Simulation summary

Q: What does r2SCAN+rVV10 give for LiBiGa$_{6}$O$_{12}$ in R$\bar{3}$, rhombohedral?
A: The ΔE$_{f}$ is -1.77 eV per atom.

Q: What does r2SCAN+rVV10 give for copper indium ditelluride in I$\bar{4}$2d, tetragonal?
A: The ΔE$_{f}$ is -0.33 eV per atom.
As measured, CuInTe2 (I-42d) has a formation enthalpy of -0.2775 eV/atom.